{"formula": "(100) Hf3CN2 surface", "sg": "No. 12", "case": "9.7 Å film", "xc": "PBE", "specific surface energy [J m-2]": 3.40}
{"formula": "(11-20) CaPbTe2 surface", "sg": "No. 166", "case": "6.8 Å film", "xc": "PBEsol", "specific surface energy [J m-2]": 0.62}